Calculated properties

rVV10 gives a sheet of PdF4 (Cmce) (2 layers) a computed band gap of 0.0 eV.

r2SCAN+SOC gives the (112̄0) surface plane of As1 N2 P1 V4 (P6̄m2, #187) (6.0-Å-thick slab) a computed band gap of 0.0 eV.

HSE06 gives the (110) surface of TiNb4Mo5 (P4/mmm) (6.8 Å film) a computed band gap of 0.0 eV.

HSE06 predicts that WSi3O8 (Immm) has a computed band gap of 1.4 eV.

HLE17 gives the (100) surface plane of Ge2 Si1 (P2₁, #4) (H-passivated thin film, t = 11.7 Å) a computed band gap of 1.4 eV.

HSE06 gives the (112̄0) surface plane of In1 N1 Zr2 (R3̄m, #166) (6.5-Å-thick slab) a computed band gap of 0.0 eV.

r2SCAN gives the (010) surface plane of Ag1 In2 Ni1 (Imm2, #44) (6.5-Å-thick slab) a computed band gap of 0.0 eV.

HSE06 gives Fe4Co3 (R-3m) a computed band gap of 0.0 eV.